Computed values

Within r2SCAN meta-GGA, near-interfacial V_O defect containing 2 added H atoms, a-Al2O3 on a-InGa3Zn2O8 (within non-crystalline InGa3Zn2O8, 2.6 Å from interface no. 1) (remark: one site in one model; the glass itself may hold the carrier; the passivant doesn't stay bonded at the defect; includes a wider rearrangement of the stack; an unsure charge correction; its depth differs with its charge; the same calculation in HSE06 missed its lab check) is found to have a thermodynamic transition level ε(+4/+2) relative to the valence band maximum of amorphous InGa3Zn2O8 of 1.62 eV.